SCAN+rVV10 predicts that CsNa2As [Fm-3m] has a calculated band gap of 1.2 eV.

HSE06 predicts that the thallium indium bromide TlIn3Br4 [Cmmm, No. 65] has a calculated band gap of 1.8 eV.